Computed values

crystal	space group	functional	result	experiment
LaRh5Si3 (lanthanum rhodium silicide)	Cmcm	r2SCAN	mass per unit volume 8.32 g/cc; E_coh 5.90 eV per atom; DOS at the Fermi level 0.48 per eV per atom	-
NaAgS (sodium silver sulfide)	C2/m	r2SCAN	mass per unit volume 3.88 g/cc; E_coh 3.04 eV per atom	-
γ-InSe	-	r2SCAN	mass per unit volume 5.23 g/cc; energy above the convex hull of competing phases -61 meV per atom; E_coh 3.14 eV per atom	density = 5.59 g/cm³ (rhombohedral)
Mg2Si (magnesium silicide)	Fm-3m	r2SCAN+rVV10	mass per unit volume 2.01 g/cc; energy above the convex hull of competing phases -78 meV per atom; E_coh 3.02 eV per atom	density = 1.988 g/cm³ (CaF2 type)
RbCuHgF6 (rubidium copper mercury fluoride)	Imma	r2SCAN	mass per unit volume 5.55 g/cc; energy above the convex hull of competing phases -14 meV per atom; E_coh 3.17 eV per atom	-
Li2EuGe (lithium europium germanide)	Fm-3m	r2SCAN	mass per unit volume 5.24 g/cc; energy above the convex hull of competing phases 17 meV per atom; E_coh 2.76 eV per atom; DOS at the Fermi level 0.19 per eV per atom	-
Sb3(C2O4)2Cl5	P1	r2SCAN+D4	mass per unit volume 3.13 g/cc; energy above the convex hull of competing phases 98 meV per atom	-
Li2MgPd2Ge (lithium magnesium palladium germanide)	P3m1	r2SCAN	mass per unit volume 6.07 g/cc; energy above the convex hull of competing phases 115 meV per atom; E_coh 3.31 eV per atom; DOS at the Fermi level 0.34 per eV per atom	-